Simulation summary

Within HSE06, WCo (R-3m, No. 166) is found to have a calculated energy band gap of 0.00 eV.
Silver replacing zinc in Rb4CdZnSn2 (C2/m, No. 12) (site fraction 1/4) was studied in r2SCAN, where its ΔE_sub equals 0.46 eV.
Within r2SCAN, platinum replacing cobalt in MnCo2Sn (Fm-3m, No. 225) (site fraction 1/16) is found to have a density of electronic states g(E) within roughly 0.4 eV on either side of the Fermi level of 0.480 states/eV per atom, a degree of spin polarisation around EF of 2.50 % and a highest spin magnetic moment among all atomic sites of 3.524 μ_B.
MgFe6P4 (P-6m2, No. 187) was studied in r2SCAN, where its lattice constant a equals 6.529 angstrom and its length of lattice vector c equals 3.328 angstrom.
Within HSE12, La2PtAl(11-20) (R3m, No. 160) (13.6 Å thick film) (remark: doubtful: it includes the strain energy of another functional's geometry) is found to have a specific surface energy of 1.09 J m⁻².
Within r2SCAN+D3(BJ), a neutral interstitial lithium atom in V2WMoS8 (P-6m2, No. 187) (36-atom simulation cell, with respect to the elemental phases) is found to have an E_f of -2.05 eV.
Within SCAN+rVV10, TaAu4 (I4/mmm, No. 139) is found to have a volume of 16.9 A^3/atom.
Silver replacing mercury (10-fold site) in Ba3Hg10In (C2/m, No. 12) (site fraction 1/20) was studied in r2SCAN, where its ΔE_sub equals 0.42 eV.
A neutral interstitial hydrogen atom in Sc2TiMnSi2 (P-4m2, No. 115) (24-atom simulation cell, with respect to the elemental phases) was studied in LDA (remark: doubtful: it includes the strain energy of another functional's geometry), where its E_f equals -1.02 eV.
Within PBEsol, SiN (silicon mononitride) (Pnnm, No. 58) is found to have a threshold energy for strong absorption (10 per micrometer) of 3.054 eV, a reflectance R at λ = 589 nm of 18.97 %, a 589 nm refractive index of 2.543, an Im(ñ) at 589 nm of 0.011, a 193 nm refractive index of 2.328 and an Im(ñ) at 193 nm of 0.747. Experiment gives SiN (phase not stated) a refractive index of 2.2 (at 1550 nm, LPCVD film, nominal composition).
Within r2SCAN, yttrium replacing zirconium in HfZrTiPd4As4 (Pm, No. 6) (site fraction 1/4) is found to have a ΔE_sub of -0.28 eV.
ZrPdNiSn(1 1 0) (F-43m, No. 216) (9.1 Å thick film) was studied in vdW-DF3-opt2, where its WF equals 4.27 eV.
Within PBEsol, P substituting for C (site 1 of 3) in Si4C3Ge (Pmn21) (1 in 12) is found to have a ΔE_sub of 1.38 eV.
Hf3Se4 (C2/m, No. 12) was studied in PBEsol, where its Debye temperature derived from elastic moduli equals 256.1 K.
Within HSEsol, V3Se4 (C2/m, No. 12) (remark: not the ground state) is found to have a net spin moment of 0.29 μB/atom.
Within r2SCAN, bromine replacing oxygen (site 1 of 3) in SiO2 (silicon(IV) oxide) (C2/c, No. 15) (4.17% Br doping) is found to have a net spin magnetic moment per cell of 1 μ_B and a highest spin magnetic moment among all atomic sites of 0.136 μ_B.
Nb2TiVO8 (Cmmm) was studied in optB86b-vdW+U, where its density of electronic states g(E) within roughly 0.4 eV on either side of the Fermi level equals 0.292 states/eV per atom, its degree of spin polarisation around EF equals 67.13 % and its highest spin magnetic moment among all atomic sites equals 2.285 μ_B.
Hg2V2O7 (C2/m, No. 12) was studied in r2SCAN, where its median of the energy distribution of optical transitions equals 5.648 eV.
The (010) surface of Ti3Ru3Ni2Al2 (Amm2) (6.2 Å film) was studied in PBEsol, where its calculated energy band gap equals 0.00 eV.
The (100) surface of Sr2AlBiO6 (I4/m) (5.6 Å film) was studied in PBEsol, where its calculated lowest direct bandgap equals 0.993 eV.
A neutral Pd vacancy in MnFePdNi (Cm) (32-atom cell) was studied in PBEsol+DMFT, where its maximum dynamically screened moment of a d shell in the paramagnetic state equals 2.670 μ_B and its maximum short-time (τ = 0) d-shell moment equals 3.131 μ_B.
NaCu2CaYS4 (P-42m, No. 111) was studied in r2SCAN, where its directional harmonic mean hole mass ⟨1/mh*⟩⁻¹ equals 1.608 m₀.
A neutral Si interstitial in Ga3SiCN3 (Pm) (32-atom cell, from the pure elements) was studied in PBEsol, where its E_f equals 8.00 eV.
Within r2SCAN, La2Pd4InAl(10-10) (P-3m1, No. 164) (11.7 Å thick film) is found to have a mean distance to the closest neighbouring atom of 2.727 angstrom, an extent of the slab's atomic coordinates along the surface normal of 10.16 angstrom and a shortest interatomic distance of 2.607 angstrom.
KAg2PSe4(1 0 0) (I-42m, No. 121) (13.7 Å thick film) was studied in MS0 (remark: doubtful: it includes the strain energy of another functional's geometry), where its specific surface energy equals 0.14 J m⁻².
A neutral Ta vacancy (site 2 of 2) in Ta2NbW3C6 (Cm) (24-atom cell, from the pure elements) was studied in PBEsol, where its E_f equals 6.33 eV.
HfTaGe(1 0 0) (P4/nmm, No. 129) (9.5 Å thick film) was studied in HISS+SOC (remark: doubtful: it includes the strain energy of another functional's geometry), where its specific surface energy equals 2.65 J m⁻².
Within r2SCAN+D3(BJ), a 2D form of Hf2Zr3Se4Te6 (Cm, No. 8) (thickness of 2 layers) is found to have a WF of 4.97 eV.
Cu substituting for Ru in CsCl-type RuSi (Pm-3m) (1 in 16) was studied in r2SCAN+rVV10, where its ΔE_sub equals 2.70 eV.
Within HSE06, a neutral interstitial boron atom in Rh7Ga (Fm-3m, No. 225) (calculated in a cell of 32 atoms) (remark: doubtful: the average over energy may be far from the value at the Fermi level itself, and can even change the other way) is found to have a density of electronic states g(E) within roughly 0.4 eV on either side of the Fermi level of 0.664 states/eV per atom.
Sr2Pd2Ag(1 0 0) (P4/mbm, No. 127) (11.1 Å thick film) was studied in LDA, where its calculated energy band gap equals 0.00 eV.
Within LDA, YNi4GaAl2(11-20) (R-3m, No. 166) (6.0 Å thick film) is found to have a calculated energy band gap of 0.00 eV.